When C18H48GeSi4 (space group R3) is calculated with r2SCAN+rVV10, the me* is 0.94 mₑ. When the potassium lithium hafnium fluoride KLiHfF6 (space group P-31c) is calculated with r2SCAN meta-GGA, the formation energy per atom is -3.7 eV atom⁻¹.